Task: estimate the rigid-ion Morse (force field) result for ordered Ge0.25Si0.75O2 [P321].
Answer: total-energy difference E − E(ordered P3) 1.380 meV atom⁻¹